First-principles data

Within r2SCAN+rVV10, a two-dimensional (2D) nanosheet of monoclinic ThTe$_2$I$_2$ (C2/m) (N = 3 layers) is found to have an ionization potential of 5.63 eV.